Calculated properties

Formula  Symmetry  Theory  Remark  Formation energy per atom [eV per atom]
Ba2AuP  R3m  rSCAN  doubtful: it includes the strain energy of another functional's geometry  -1.00
CsK2Br3  P-3m1  mBEEF  -  -2.07
MgCd3Te2S2  Fmm2  AM05  -  -0.59
AlIn3O6  R3  HSE06  doubtful: it includes the strain energy of another functional's geometry  -1.95
Ag3Pt5  Amm2  AM05  -  0.07
Hf2PtSe4Te2  P3m1  rVV10  -  -0.86
HfZrSnS6  Cm  rVV10  -  -1.27
SrZn5  P6/mmm  LDA  -  -0.21
Lu2Zr2Se7  Fd-3m  LDA  -  -1.25
CsKScInCl6  R3  r²SCAN+rVV10  -  -2.16
MgTiAu4  Cmmm  rVV10  doubtful: it includes the strain energy of another functional's geometry  -0.45
BaGa2O4  I41/a  r2SCAN  -  -2.12
Na2InRhCl6  R3  mBEEF  doubtful: it includes the strain energy of another functional's geometry  -1.33
Sr6ZrO8  Fm-3m  HSE06  -  -3.01
BaPdAgGa  R3m  TPSS  -  -0.43
MgHg4SeTe4  R3m  LDA  doubtful: it includes the strain energy of another functional's geometry  -0.28